Formula, System, Theory, Remark, Thermochemical threshold energy at 0 K [eV]
gas-phase ion-pair formation e⁻ + SiF(OMe)2 → Si(OMe)2⁺ + F⁻ + e⁻, -, CCSD(T)//ωB97X-D3(BJ), not checked against measurements, 9.77
the gas-phase dissociative ionization e⁻ + Si(nPr)(OMe) → Si(nPr)⁺ + OCH3 + 2 e⁻, -, B2GP-PLYP-D3(BJ)//ωB97X-D3(BJ), not checked against measurements, 11.33
the gas-phase dissociative electron attachment e⁻ + AuMe3(PMe3) → AuMe3⁻ + PMe3, -, r2SCAN-D4//ωB97X-D3(BJ), not checked against measurements, 0.65
the gas-phase ion-pair formation e⁻ + PHMe → PMe⁺ + H⁻ + e⁻, -, CCSD(T)//ωB97X-D3(BJ), not checked against measurements, 11.34
gas-phase dissociative electron attachment e⁻ + Si(OH)(OEt) → Si(OEt) + OH⁻, -, PBE0-D3(BJ)//ωB97X-D3(BJ), not checked against measurements, 3.55
electron-attachment-induced fragmentation of vapor-phase SeO2Br2 into SeO2Br⁻ and neutral Br, -, PBE0-D3(BJ)//ωB97X-D3(BJ), not checked against measurements, -2.84
Cl⁻ production by DEA to gas-phase SiFClI2 with SiFI2 as the neutral fragment, -, ωB97M-V//ωB97X-D3(BJ), not checked against measurements, 1.01
gas-phase dissociative electron attachment e⁻ + InCl(NMe2)2 → InCl(NMe2) + NMe2⁻, -, B2GP-PLYP-D3(BJ)//ωB97X-D3(BJ), not checked against measurements, 1.74
"dissociative (e,2e) reaction of gas-phase Mo(O)HCl leading to neutral MoOCl and the H⁺ ion", -, r2SCAN-D4//ωB97X-D3(BJ), not checked against measurements, 16.48
Cl⁻ production by DEA to gas-phase IrFCl with IrF as the neutral fragment, -, PBE0-D3(BJ)//ωB97X-D3(BJ), "not checked against measurements; includes a large, rough spin-orbit shift", 0.63
fragmentation of gaseous Nb(SH)3 into Nb(SH)2 and SH⁻ upon electron capture, -, B2GP-PLYP-D3(BJ)//ωB97X-D3(BJ), not checked against measurements; the neutral has a lower form, 1.43
gas-phase dissociative electron attachment e⁻ + AsH(NMe2) → AsH⁻ + NMe2, -, CCSD(T)//ωB97X-D3(BJ), not checked against measurements, 1.30
fragmentation of gaseous ZrCl(OH)2 into ZrCl(OH) and OH⁻ upon electron capture, -, r2SCAN-D4//ωB97X-D3(BJ), not checked against measurements; a ground state's spin is unsure, 3.96
the gas-phase ion-pair formation e⁻ + Pb(OH)2 → Pb(OH)⁺ + OH⁻ + e⁻, -, ωB97M-V//ωB97X-D3(BJ), not checked against measurements, 8.64
H⁻ production by DEA to gas-phase NbH3 with NbH2 as the neutral fragment, -, ωB97M-V//ωB97X-D3(BJ), not checked against measurements; a structure keeps a stray imaginary mode, 2.02
the gas-phase dissociative ionization e⁻ + Si(NH2)(OMe) → Si(NH2)⁺ + OCH3 + 2 e⁻, -, ωB97M-V//ωB97X-D3(BJ), not checked against measurements, 11.25
gas-phase ion-pair formation e⁻ + Ru(MeCp)H → Ru(MeCp)⁺ + H⁻ + e⁻, -, PBE0-D3(BJ)//ωB97X-D3(BJ), not checked against measurements, 8.07
dissociative attachment of a free electron to an isolated SrO molecule producing Sr and O⁻, -, r2SCAN-D4//ωB97X-D3(BJ), not checked against measurements, 3.29
the gas-phase dissociative ionization e⁻ + Ir(thd)(CO)2 → Ir(thd)(CO)⁺ + CO + 2 e⁻, "thd: 2,2,6,6-tetramethyl-3,5-heptanedionato", PBE0-D3(BJ)//ωB97X-D3(BJ), "not checked against measurements; includes a large, rough spin-orbit shift", 10.36
polar dissociation of an isolated TiFCl molecule to TiF⁺ and Cl⁻ by electron impact, -, CCSD(T)//ωB97X-D3(BJ), not checked against measurements, 8.48
gas-phase dissociative ionization e⁻ + ZnEt2(py) → ZnEt2⁺ + pyridine + 2 e⁻, py: pyridine, r2SCAN-D4//ωB97X-D3(BJ), not checked against measurements, 8.25
F⁻ production by DEA to gas-phase POF2 with POF as the neutral fragment, -, B2GP-PLYP-D3(BJ)//ωB97X-D3(BJ), not checked against measurements, -0.17
the gas-phase ion-pair formation e⁻ + IrOCl → IrO⁺ + Cl⁻ + e⁻, -, CCSD(T)//ωB97X-D3(BJ), not checked against measurements; some of this molecule's thresholds have a large triples correction; spin-contaminated, 10.06
polar dissociation of an isolated AsBr2 molecule to AsBr⁺ and Br⁻ by electron impact, -, ωB97M-V//ωB97X-D3(BJ), not checked against measurements, 7.98
gas-phase dissociative ionization e⁻ + GeHMeCl2 → GeHMeCl + Cl⁺ + 2 e⁻, -, r2SCAN-D4//ωB97X-D3(BJ), not checked against measurements, 17.16
the gas-phase dissociative electron attachment e⁻ + HfCl4(NHMe2) → HfCl3(NHMe2) + Cl⁻, -, B2GP-PLYP-D3(BJ)//ωB97X-D3(BJ), not checked against measurements, 1.68
the gas-phase dissociative ionization e⁻ + PtMe3 → PtMe2⁺ + CH3 + 2 e⁻, -, B2GP-PLYP-D3(BJ)//ωB97X-D3(BJ), not checked against measurements, 9.63
gas-phase dissociative ionization e⁻ + InH2(OMe) → InH(OMe)⁺ + H + 2 e⁻, -, B2GP-PLYP-D3(BJ)//ωB97X-D3(BJ), not checked against measurements, 9.79
gas-phase dissociative electron attachment e⁻ + InMe2(vinyl) → InMe(vinyl)⁻ + CH3, -, ωB97M-V//ωB97X-D3(BJ), not checked against measurements, 1.36
gas-phase ion-pair formation e⁻ + InMe2(OSiMe3) → InMe2⁺ + OSiMe3⁻ + e⁻, -, r2SCAN-D4//ωB97X-D3(BJ), not checked against measurements, 7.11
polar dissociation of an isolated SnH3(OH) molecule to SnH2(OH)⁺ and H⁻ by electron impact, -, PBE0-D3(BJ)//ωB97X-D3(BJ), not checked against measurements, 9.93
the gas-phase dissociative ionization e⁻ + WF(OH) → WF⁺ + OH + 2 e⁻, -, B2GP-PLYP-D3(BJ)//ωB97X-D3(BJ), not checked against measurements; a ground state's spin is unsure, 13.52